DFT results

At the SevenNet-0 (machine-learned potential) level, Ca2H2O2ClBr (space group P3m1) (remark: without LO-TO splitting) shows a highest-frequency Γ mode without LO–TO splitting of 3665 1/cm.
According to LDA, Ti3Ru3Ir2RhAl3 (space group Imm2) (remark: doubtful: it includes the strain energy of another functional's geometry) has a formation energy of -0.96 eV/atom.
According to vdW-DF-cx, orthorhombic La2AuAg3 (space group Pmm2) (P = 3 GPa) has a calculated band-gap energy of 0.00 eV.
At the HSE06 level, Al4GaN5 (space group Immm) shows a calculated smallest direct gap of 4.857 eV.
At the r²SCANh level, monoclinic ordered Sc0.25Al0.75N (space group Pm) shows a calculated smallest direct gap of 5.046 eV.
At the SCAN+rVV10 level, tetragonal CsNaCdTe2 (space group I-4m2) shows an orientationally averaged effective hole mass (harmonic average) of 0.446 m_e.
According to MACE-MPA-0 (machine-learned potential), tetragonal RuPt (space group P4/nmm) (remark: without LO-TO splitting) has a highest-frequency Γ mode without LO–TO splitting of 190 1/cm.
According to SevenNet-l3i5 (machine-learned potential), tetragonal NbIrNiZn (space group I-4m2) has a mean atomic volume of 14.4 Å³ per atom.
According to r²SCAN+D3(BJ)-ATM, trigonal BaLuO6Br (space group P312) (P = 9 GPa) has a lowest optical-branch frequency at the BZ center (negative for an imaginary mode) of -92.63 1/cm, a ⟨ε∞⟩ of 3.709 and a directionally averaged long-wavelength refractive index of 1.926.
According to PET-OMat-S (machine-learned potential), tetragonal LaNiGe (space group P4/nmm) has a mean atomic volume of 21.0 Å³ per atom.
According to PBEsol, Sr4Sn2TeSe5 (space group C2/m) has an effective mass of electrons of 0.23 m_e.
According to CHGNet 0.3.0 (machine-learned potential), CaC2-type YC2 (uniaxially strained by +2% along [110], zero transverse strain) (remark: without LO-TO splitting) has a highest-frequency Γ mode without LO–TO splitting of 1640 1/cm.
According to HISS, tetragonal Al3BN2P2 (space group P-4m2) has an effective mass of electrons of 0.36 m_e.
According to r²SCAN+SOC, orthorhombic TaZr3C2N2 (space group Cmmm) has a mean atomic volume of 12.0 Å³ per atom.
According to evGW0@PBEsol, cubic SrPdF6 (space group Fm-3m) has a calculated band-gap energy of 6.99 eV.
At the rVV10 level, monoclinic Ga3TeSe2 (space group Cm) (+1% (001) biaxial strain, out-of-plane dimension fixed) (remark: doubtful: the gap is so narrow that the bands may be crossed or inverted) shows a calculated smallest direct gap of 0.143 eV.